Calculated properties

With PBEsol, we obtain for 2H-silver aluminium oxide (+4.5% (0001) biaxial strain, out-of-plane dimension fixed) a lowest optical phonon at the zone centre (negative if imaginary) of 57.20 cm⁻¹, a mean electronic relative permittivity of 5.737, a long-wavelength refractive index (mean over directions) of 2.395 and a birefringence (extraordinary less ordinary index) of -0.122.
With GLLB-SC, we obtain for ordered Cd₀.₅Zn₀.₅Te (P3m1) ([11̄00] axis strained uniaxially by +1.6%) a hole mass (harmonic mean over directions) of 0.243 m_e.
With r2SCAN+rVV10, we obtain for S₃SeVW (P3m1) (constrained to the TaWS₃Se lattice) a calculated band gap of 0.00 eV.
Calculations on Co₂GaNb₃ (Fd3̄m) with PBE yield a formation energy of -0.18 eV/atom.
Calculations on hcp elemental ruthenium with PBEsol (remark: without LO-TO splitting) yield a highest zone-center phonon of 267 cm-1.
Calculations on CdS₂Sn (R3̄m) with PBEsol yield a bulk modulus of 72 GPa.
With CHGNet 0.3.0 (machine-learned potential), we obtain for SiZr₃ (P4₂/n) a volume of 20.8 Å³/atom.
With GFN1-xTB (tight binding), we obtain for Ge11C (P3m1) a calculated band gap of 0.00 eV.
With vdW-DF-cx, we obtain for CuF₈Na₄Pd (P1̄) (ε_biax = -1.6% in the (100) plane) a magnetic moment of 0.07 μB/atom.
Calculations on Ti2CrN3 (C2/m) with r2SCAN (remark: doubtful: it includes the strain energy of another functional's geometry) yield a formation energy of -1.53 eV/atom.
Calculations on SnSi5Ge6 (C2) with GFN1-xTB (tight binding) yield a longitudinal speed of sound in a polycrystal of 5.534 km/s, a transverse speed of sound in a polycrystal of 2.989 km/s and an elastic Debye temperature of 345.6 K.
With PBE+D3, we obtain for Ge₂Si₂Sr (P3̄m1) (remark: doubtful: it includes the strain energy of another functional's geometry) a formation energy of -0.16 eV/atom.